orthorhombic Os2GdB2 (space group Fddd, orthorhombic)
functional: DFT-r2SCAN
size of the Os NMR quadrupolar coupling CQ: 668 MHz
highest NQR transition frequency for Os: 356 MHz

L10 AuCu
functional: DFT-r2SCAN
size of the Au NMR quadrupolar coupling CQ: 83.0 MHz
highest NQR transition frequency for Au: 41.5 MHz

orthorhombic In4AuPdEu2 (space group Amm2, orthorhombic)
functional: DFT-r2SCAN
size of the Au NMR quadrupolar coupling CQ: 111 MHz
highest NQR transition frequency for Au: 56.2 MHz

hexagonal Zn3Au2La (space group P6/mmm, hexagonal)
functional: DFT-r2SCAN
size of the Au NMR quadrupolar coupling CQ: 225 MHz
highest NQR transition frequency for Au: 113 MHz

hexagonal Ga3Ir2Ti3 (space group P-62m, hexagonal)
functional: DFT-r2SCAN
size of the Ir NMR quadrupolar coupling CQ: 195 MHz
highest NQR transition frequency for Ir: 97.4 MHz

BaAuScSe2S (space group Cmcm)
functional: DFT-r2SCAN
size of the Au NMR quadrupolar coupling CQ: 54.8 MHz
highest NQR transition frequency for Au: 28.1 MHz

monoclinic UPd2K2Te4 (space group C2/m, monoclinic)
functional: r2SCAN+rVV10
size of the Pd NMR quadrupolar coupling CQ: 107 MHz
highest NQR transition frequency for Pd: 28.3 MHz

RbCoH3 (space group P63/mmc)
functional: DFT-r2SCAN
size of the Co NMR quadrupolar coupling CQ: 7.50 MHz
highest NQR transition frequency for Co: 1.61 MHz